First-principles data

trigonal ordered Si₀.₅Ge₀.₅(112̄0) surface (space group P3m1, trigonal) (6.0 Å film with H-terminated surfaces) was studied in DFT (PBE), where its E_surf with the bulk solid and H₂ molecules as reference states equals 0.220 J/m2.
cubic C(110) surface (space group Fd3̄m, cubic) (11.4 Å film with H-terminated surfaces) was studied in DFT (PBEsol) (remark: doubtful: it includes the strain energy of another functional's geometry), where its E_surf with the bulk solid and H₂ molecules as reference states equals -0.835 J/m2.
Within DFT (PBE), the (11-20) surface of R8 Ge (space group R-3) (12.5 Å film, hydrogen-capped) is found to have an E_surf with the bulk solid and H₂ molecules as reference states of 0.478 J/m2.
The (10-10) surface of 2H-SiC (space group P63mc) (10.6 Å film, hydrogen-capped) was studied in DFT (PBE) (remark: doubtful: it includes the strain energy of another functional's geometry), where its E_surf with the bulk solid and H₂ molecules as reference states equals -0.030 J/m2.
c-Si(111) surface (9.5 Å film with H-terminated surfaces) was studied in DFT (r2SCAN) (remark: doubtful: it includes the strain energy of another functional's geometry), where its E_surf with the bulk solid and H₂ molecules as reference states equals 0.123 J/m2.
The (0001) surface of SnGe (space group R-3m) (21.5 Å film, hydrogen-capped) was studied in DFT-LDA (remark: doubtful: it includes the strain energy of another functional's geometry), where its E_surf with the bulk solid and H₂ molecules as reference states equals 0.316 J/m2.